| compound | symmetry | theory | incompressibility [GPa] |
|---|---|---|---|
| Sc2Mg3Si3 | P63/mcm | DFT-r2SCAN | 70 |
| IrPd12Pt12Cu7 | Pm-3m | DFT-r2SCAN | 218 |
| La3Ge2 | R-3 | DFT-r2SCAN | 52 |
| Ta2W6CoAl | Pmma | DFT-r2SCAN | 253 |